Calculated properties

r2SCAN+rVV10 gives (210) slab of antipolar orthorhombic Hf0.5Zr0.5O2 (space group 61, Pbca) (long axis a, water at μ = -1.0 eV w.r.t. the isolated H2O energy at 0 K, minimum-energy termination found) (remark: this method missed its lab check) a surface formation energy of 1.02 J/m^2.